PBE gives the (10-10) surface of LiC6 (space group P6/mmm) (11.2 Å film) (remark: doubtful: it includes the strain energy of another functional's geometry) a surface energy of 3.81 J/m2.